Task: estimate the DFT-HSE06 result for a carbon-on-oxygen substitution complexed with a gallium-on-aluminum substitution in corundum (aluminium oxide) (charge +1, spin 1/2, about C1 symmetry, nucleus: Ga with 5 O at 1.89 to 2.11 Å and 1 C at 2.01 Å, part of the defect, 2.01 Å from the atom with the most spin) (remark: this charge is never the stable one; the isotropic part lacks core polarization).
Answer: isotropic hyperfine parameter a(⁶⁹Ga) 151 MHz and dipolar hyperfine coupling T(⁶⁹Ga) (A∥ = A_iso + 2T) 16.7 MHz

Q: What does HSE06-D3(BJ)//r2SCAN+rVV10 with a CCSD(T) cluster correction give for the etch step (*O)SiCl3 + HCl(g) → *OH + SiCl4(g) (HCl breaking the last Si-O back bond; once the site has reacted with 1 HCl) on OH-terminated α-quartz SiO₂(0001) (geminal silanols, 9.7 OH/nm²) (1.44 nm² surface cell) (remark: r2SCAN+rVV10 missed its lab check on barriers; a higher saddle may lie on the way)?
A: The activation energy from the adsorbed state is 2.51 eV, the ΔE‡ measured from the separated reactants is 2.17 eV and the E(TS) − E(adsorbed products) is 2.56 eV.

Q: What does HSE06 on r2SCAN geometries give for an In atom (neighbours O at 2.00, 2.04, 2.08 and 2.12 Å; nearest metal Zn at 2.93 Å; 2.39 Å from the defect) at an O vacancy (charge +2; the missing O was bonded to 3 In and 1 Ga; nearest metals In at 2.4 Å, In at 2.4 Å, In at 2.5 Å, Ga at 2.6 Å and Ga at 2.6 Å) in amorphous In-Ga-Zn oxide (In:Ga:Zn = 2:3:1) (remark: such values missed their lab check, which had only other elements; a learned potential made the glass; includes a lasting rearrangement of the glass)?
A: The ¹¹⁵In nuclear quadrupole coupling constant (C_Q) is 210 MHz and the EFG asymmetry parameter η is 0.54.

Task: estimate the r2SCAN+rVV10 result for the etch step (*Si)2SnCl2 + HCl(g) → (*Si)SnCl3 + *SiH (HCl breaking the Sn-Si back bond; once the site has reacted with 1 Cl2; Sn in place of the reacting Si atom) on Cl-terminated Si(100)-(2×1) (one Cl per dimer atom) (1.18 nm² surface cell) (remark: includes the strain of a crowded layer).
Answer: final-state length of the newly formed Sn–Cl bond 2.36 Å and final-state length of the newly formed Si–H bond 1.49 Å

Q: What does harmonic transition-state theory on optB88-vdW//rev-vdW-DF2 give for the reaction Ir(Cp)* → Ir(cyclo[CCHCHCHCH])* + H* on Ir(111) (remark: the same calculation in rev-vdW-DF2 missed its lab check on barriers; an adsorbate's ring lies on the surface, and has nearly left its metal)?
A: The lg(k_rev/s⁻¹) at 300 °C, site-normalised, unit coverages is 6.8.

Task: estimate the DFT-r2SCAN result for an unsupported Ø 2.04 nm nanowire with [100] axial orientation, made of MoSi₂ (moly disilicide) in I4/mmm, tetragonal (78-atom Mo₂₆Si₅₂ repeat unit, axial transport at 300 K) (remark: not checked against measurements; magnetic here, unlike the bulk, perhaps spuriously; functionals differ widely on its moments; its moments gain little, and may vanish with more k-points).
Answer: G_ball (ΔEF = -0.2 eV) 12.8 G₀, G_ball (ΔEF = -0.1 eV) 11.4 G₀, G_ball (ΔEF = +0.1 eV) 11.9 G₀ and G_ball (ΔEF = +0.2 eV) 13.2 G₀

Task: estimate the DFT-HSE06 result for a magnesium-on-silicon substitution complexed with an interstitial fluorine atom in 4H-carborundum (ground-state structure at each charge state q) (remark: it may have changed its form; not checked against measurements).
Answer: formation enthalpy change of the defect in charge state -1 with -2% equibiaxial strain in the (001) plane, Fermi energy at the valence-band edge 562 meV

Task: estimate the rev-vdW-DF2//r2SCAN+rVV10 result for the ligand transfer F* + BCl3 → Cl* + BFCl2, which hands Cl to a top Hf atom (originally bonded to 6 F) on HfF4(100) (1.52 nm² cell) (remark: r2SCAN+rVV10 missed its lab check on barriers; a more strongly bound state lies off this path).
Answer: effective activation energy Ea,eff (largest uphill climb from any state to a later one, desorption included) 0.25 eV

Q: What does B3LYP-D4/C-PCM give for the second intermediate in the aqueous cleavage of the Si-Si bond of Si(OH)-Si at a corner of a ten-atom cage cut from silicon and capped with H, as on a (111) face (a cluster model of silicon) by HF2⁻ with NH4⁺ (3 further explicit waters, etchant at 1 mol/L, its parts already together, associative path; at this point: with the bond broken and a new group on the center)?
A: The r(Si–Si_leaving) is 3.007 Å, the new Si–F bond length is 1.699 Å and the angle between the newly formed bond and the leaving-group bond is 175 °.

Task: estimate the HISS result for the Se_N substitutional at an N dangling-bond site with two Al and one Ga neighbour, near a SiO₂/polar-face Al₀.₂₅Ga₀.₇₅N interface (1.0 Å into the Al₀.₂₅Ga₀.₇₅N from its (0001̄) nitrogen-face interface with SiO₂ (interface 2)) (remark: one site in one model; a metastable level in HSE06; includes a wider rearrangement of the stack; its depth differs with its charge; the same calculation in HSE06 missed its lab check).
Answer: thermodynamic charge-state transition energy (+2/+1) from the valence band top of Al₀.₂₅Ga₀.₇₅N 0.83 eV

Q: What does harmonic transition-state theory on rev-vdW-DF2 give for CoSi₂(110), Co/Si-terminated: cyclo[C(CH₂CH₃)(SiCl)CHCHCHCH]* → cyclo[C(CH₂CH₃)(Si)CHCHCHCH]* + Cl* (remark: this method missed its lab check on barriers)?
A: The log10(kf/s⁻¹) at 200 °C is 8.3, the log10(kf/s⁻¹) at 300 °C is 9.2, the log10(kf/s⁻¹) at 400 °C is 9.9 and the lg(k_rev/s⁻¹) at 300 °C, site-normalised, unit coverages is 8.6.

Q: What does RPBE on rescaled r2SCAN geometries give for an unsupported 0.68-nm-thick nanosheet with (112) faces, made of NbAs (niobium monoarsenide) in I4₁md, tetragonal (thickness: 6 atomic layers, termination: asymmetric (Nb on top), adsorbate: O (ordered, top side only), coverage: 3.2 atoms/nm²) (remark: not checked against measurements)?
A: The adsorption energy per O atom relative to ½ O₂ (negative = bound, no ZPE) is -3.92 eV.

Task: estimate the DFT-r2SCAN result for the H interstitial near the interface between HfO₂/SiO₂ and Si₀.₇₅Ge₀.₂₅(001) strained to Si (0.0 Å into the Si0.75Ge0.25 from interface 1, the upper (001) face of Si0.75Ge0.25 against SiO2, bonded to 1 Ge + 1 Si at charge +1, bonded to 1 Si at charge -1, Fermi level at the VBM of Si0.75Ge0.25, against H2 molecules) (remark: one site in one model; not checked against measurements).
Answer: defect formation energy in charge state +1 0.64 eV, defect formation energy in charge state 0 0.89 eV and defect formation energy in charge state -1 1.36 eV

Q: What does transition-state theory on PBEsol with r2SCAN+rVV10's prefactor give for one Ti atom adsorbed on the Mo(110) slab with an applied equibiaxial tensile strain of 3% (remark: not checked against measurements)?
A: The jump rate per path along the easiest diffusion direction at 25 °C is 2e+07 s⁻¹, the jump rate per path along the easiest diffusion direction at 100 °C is 2.1e+08 s⁻¹, the jump rate per path along the easiest diffusion direction at 250 °C is 3.3e+09 s⁻¹ and the jump rate per path along the easiest diffusion direction at 400 °C is 1.5e+10 s⁻¹.

Task: estimate the LAK on r2SCAN geometries result for a Ga atom (bonded to 5 O; 4.00 Å from the defect) at an O vacancy (charge +2; the missing O was bonded to 2 In and 1 Ga; nearest metals In at 2.2 Å, In at 2.2 Å, Ga at 2.9 Å, In at 3.1 Å and Ga at 3.2 Å) in amorphous In-Ga oxide (In:Ga = 2:1) (remark: such values missed their lab check; a learned potential made the glass).
Answer: C_Q (e²qQ/h) of ⁷¹Ga -20.7 MHz

Q: What does B2GP-PLYP-D3(BJ)//ωB97X-D3(BJ) give for the gas-phase dissociative ionization e⁻ + InMe(NMe2)2 → InMe(NMe2) + NMe2⁺ (rearranged) + 2 e⁻ (remark: not checked against measurements)?
A: The thermochemical threshold at 0 K is 8.23 eV.